Calculated properties

crystal & symmetry & system & functional & remark & result \\
\hline
B-niobia & C2/c, monoclinic & Zn at an interstitial site (Znᵢ) & DFT-r2SCAN & - & Bader charge of the Zn atom in charge state +2 1.38 e \\
Al7BN8 & Cm & interstitial Zn, an ordered alloy & DFT-r2SCAN & the guest may have taken a host atom's site & Bader charge of the Zn atom in charge state +1 1.09 e \\
fluorinated wurtzite ZnO(10-10), with 11.9 F per nm² & - & top Zn atom (originally bonded to 4 F and 1 O) carrying 2 PEt3, 1.34 nm² cell & r2SCAN+rVV10 & a state may be metastable; crowded by its periodic images; the surface is metastable, as it has a lower form & Bader charge q of the zinc atom 1.05 e; overall QTAIM (Bader) charge of the ligands 0.64 e; displacement of the Zn atom toward the vacuum 1.67 Å; bond length from the Zn atom to its nearest bonded surface atom 2.00 Å; number of bonds still linking the Zn atom to the surface 2 \\
Dy₂O₃ (dysprosium(III) oxide) & Ia3̄, cubic & Zn at an interstitial site (Znᵢ) & DFT-r2SCAN & - & Bader charge of the Zn atom in charge state +2 1.15 e; Bader charge of the Zn atom in charge state 0 0.14 e; Bader charge of the Zn atom in charge state -1 -0.35 e; Bader charge of the Zn atom in charge state -2 -0.69 e \\
Pb₂ZrTiO₆ (lead zirconate titanate 50/50) & R3m, rhombohedral & Zn substitutional on Zr (Zn_Zr) & DFT-r2SCAN & this charge state isn't settled & Bader charge of the Zn atom in charge state -2 1.36 e \\
alpha-stannous oxide & - & Zn at an interstitial site (Znᵢ) & r2SCAN+rVV10 & - & Bader charge of the Zn atom in charge state +2 0.22 e \\
cubic cerium(IV) oxide & - & Zn at an interstitial site (Znᵢ) & DFT-r2SCAN & - & Bader charge of the Zn atom in charge state +2 1.24 e \\
H-covered GaN(0001)-2×2 with N adatoms & - & neutral Zn atom on Ga's site, 1.05 nm² cell & r2SCAN+rVV10 & includes a rearrangement of the surface; the polar slab has an unscreened field & Bader charge of the Zn atom (in the top atomic layer (a site that bears an adatom)) 1.09 e \\
delta-ZnCl₂ (100) & - & top Zn atom (originally bonded to 4 Cl) carrying 2 NMe3, 1.82 nm² cell & r2SCAN+rVV10 & a state may be metastable; includes a rearrangement of the surface & Bader charge q of the zinc atom 1.18 e; overall QTAIM (Bader) charge of the ligands 0.30 e; displacement of the Zn atom toward the vacuum 1.96 Å; bond length from the Zn atom to its nearest bonded surface atom 2.26 Å; number of bonds still linking the Zn atom to the surface 2 \\
ScAl₇N₈ & Cm, monoclinic & Zn substitutional on Al (Zn_Al), an ordered alloy, on the 2a site with 4 N neighbours at a mean 1.91 Å & DFT-r2SCAN & - & Bader charge of the Zn atom in charge state -1 1.08 e \\
ZnF2(110) & - & top Zn atom (originally bonded to 5 F) carrying 1 CH3 (the surface has 1 F fewer), 1.65 nm² cell & r2SCAN+rVV10 & - & Bader charge q of the zinc atom 1.12 e; overall QTAIM (Bader) charge of the ligands -0.31 e; displacement of the Zn atom toward the vacuum 1.38 Å; bond length from the Zn atom to its nearest bonded surface atom 2.05 Å; number of bonds still linking the Zn atom to the surface 3 \\
zircon-type hafnium orthosilicate & - & Zn substitutional on Hf (Zn_Hf) & DFT-r2SCAN & this charge state isn't settled & Bader charge of the Zn atom in charge state +1 1.47 e \\
rutile magnesium difluoride & P4₂/mnm, tetragonal & Zn at an interstitial site (Znᵢ) & DFT-r2SCAN & the guest may have taken a host atom's site & Bader charge of the Zn atom in charge state +2 1.49 e \\
bare AlN(112̄0) surface & - & reaction Zn (adatom) + Al (top layer) → Zn (top layer) + Al (adatom) (incorporation of an adatom), 1.07 nm² cell & r2SCAN+rVV10 & - & Bader charge of the Zn atom (as an adatom) -0.05 e; Bader charge of the Zn atom (in the top layer) 1.02 e \\
bare InN(101̄0) surface & - & reaction Zn (adatom) + In (top layer) → Zn (top layer) + In (adatom) (incorporation of an adatom), 1.61 nm² cell & r2SCAN+rVV10 & - & Bader charge of the Zn atom (as an adatom) 0.38 e; Bader charge of the Zn atom (in the top layer) 1.04 e \\
HfZrO4 & P21 & interstitial Zn, an ordered alloy & DFT-r2SCAN & this charge state isn't settled & Bader charge of the Zn atom in charge state -1 0.28 e; Bader charge of the Zn atom in charge state -2 -0.03 e \\